DFT results

| Compound | Case | Theory | Remark | Segregation energy at the most stable site, relative to a substitutional site in bulk Mo (negative = favorable segregation) [eV] |
|---|---|---|---|---|
| Cl at the Σ17 (530)[001] symmetric tilt boundary in bcc Mo | 1 solute atom per 0.87 nm² | DFT (r2SCAN) | this method missed its lab check | -2.05 |